Computed values

Calculations on tetragonal MgRu2Sn2 (100) in P4/mbm (3.7 Å film) with TM yield a calculated band gap Eg of 0.0 eV. With DFT-HSE06, we obtain for hexagonal Al2CIn (10-10) in P63/mmc (8.1 Å film) a calculated band gap Eg of 0.0 eV. With DFT-PBEsol, we obtain for tetragonal IrSi2Ti2 in P4/mbm a calculated band gap Eg of 0.0 eV. Calculations on the (10-11) surface of Ta6NbCo6 in R-3m (8.4 Å film) with DFT-HSE06 yield a calculated band gap Eg of 0.0 eV. With DFT-HSE06, we obtain for tetragonal AgBO4Zn2 (100) in I-42m (9.5 Å film) a calculated band gap Eg of 2.1 eV. With DFT-HSE06, we obtain for the (100) surface of PbTe2 in I4/mcm (13.8 Å film) a calculated band gap Eg of 0.4 eV. With DFT-HSE06, we obtain for orthorhombic AsMgPd2 in Pnma a calculated band gap Eg of 0.0 eV. With N12-SX, we obtain for tetragonal CdNa2O4Ti in I-4 a calculated band gap Eg of 4.5 eV.